Computed values

* Sr2GaNbO6 in P4/mmm, +1.2% shear, axes [100] and [001]: PW91 energy relative to the unstrained cell 0.493 meV/atom, shear stress 1.004 GPa
* GeSi2C2Sn in P3m1, +2.25% (0001) biaxial strain: PET-OMat-S (machine-learned potential) energy relative to the unstrained cell 10.62 meV/atom, mean in-plane stress, positive in tension 4.662 GPa
* SnSSe, sheet, +3% biaxial strain in its plane: PBEsol energy relative to the unstrained cell 17.21 meV/atom, mean in-plane stress, positive in tension 2.199 N/m
* Pb2GeSi5 in Cm, -2% uniaxial strain along [010]: PET-OMAD-S (machine-learned potential) energy relative to the unstrained cell 2.250 meV/atom, uniaxial stress, positive in tension -1.535 GPa
* MoP in P63/mmc, uniaxial ε_[1-100] = +3%, ε_⊥ = 0: r2SCAN energy relative to the unstrained cell 13.78 meV/atom, uniaxial stress, positive in tension 9.913 GPa
* wurtzite CdS, +3% (0001) biaxial strain: PBEsol energy relative to the unstrained cell 12.73 meV/atom, mean in-plane stress, positive in tension 2.743 GPa
* T′-phase La2CuO4, +0.75% shear, axes [100] and [001]: MACE-MPA-0 (machine-learned potential) energy relative to the unstrained cell 0.092 meV/atom, shear stress 0.267 GPa
* L12 Pt3Ni, -0.5% (001) biaxial strain: SevenNet-l3i5 (machine-learned potential) energy relative to the unstrained cell 0.565 meV/atom, mean in-plane stress, positive in tension -1.245 GPa
* beta-GaS in P63/mmc, +3% biaxial strain in the (0001) plane: r²SCAN+D3(BJ) energy relative to the unstrained cell 16.98 meV/atom, mean in-plane stress, positive in tension 4.000 GPa
* BeBr2 in Ibam, -3.6% uniaxial strain along [001]: PET-OMat-S+D3(BJ) (machine-learned potential) energy relative to the unstrained cell 4.849 meV/atom, uniaxial stress, positive in tension -1.627 GPa
* GaAl3N4 in Pm, +2.4% shear, axes [100] and [010]: PET-MAD-S 1.6+D3(BJ) (machine-learned potential) energy relative to the unstrained cell 2.112 meV/atom, shear stress 2.661 GPa
* Al2O3 in R-3, +1.6% (0001) biaxial strain: PBEsol energy relative to the unstrained cell 7.452 meV/atom, mean in-plane stress, positive in tension 8.297 GPa
* SiO2 in P6222, +0.5% uniaxial strain along [1-100]: MACE-MPA-0 (machine-learned potential) energy relative to the unstrained cell 0.144 meV/atom, uniaxial stress, positive in tension 0.656 GPa
* GeTiO4 in P-421m, -0.8% (001) biaxial strain: rigid-ion Morse (force field) energy relative to the unstrained cell 1.851 meV/atom, mean in-plane stress, positive in tension -3.809 GPa
* B11 TiAg in P4/nmm, +0.8% biaxial strain in the (110) plane: MACE-MPA-0 (machine-learned potential) energy relative to the unstrained cell 0.557 meV/atom, mean in-plane stress, positive in tension 0.610 GPa
* As2Se3, atomically thin sheet, under an in-plane biaxial strain of +2.4%: LDA energy relative to the unstrained cell 7.096 meV/atom, mean in-plane stress, positive in tension 0.927 N/m